DFT results

C22H24N2NiO8 (space group P-1, No. 2) was studied in r2SCAN+rVV10, where its K0 equals 27 GPa. C22H36CdN6O10S4 (space group P-1) was studied in r2SCAN+rVV10, where its enthalpy of formation equals -0.22 eV/atom. VP3O9 (vanadium(III) metaphosphate) (space group Cc, No. 9) was studied in r2SCAN+U, where its density-of-states mass of conduction electrons equals 11 m₀, its effective density of states for electrons at T = 300 K equals 8.7e+20 cm⁻³, its ΔE to next CB (same spin) equals 0.00 eV, its spin splitting between the conduction band edges equals 1.24 eV, its effective mass of holes equals 12 m₀ and its hole density-of-states effective mass equals 11 m₀. TaNb2Pt3 (space group Pmma, No. 51) was studied in r2SCAN meta-GGA, where its R(450 nm) equals 55 %, its R(550 nm) equals 63 %, its R(633 nm) equals 64 % and its R(650 nm) equals 64 %.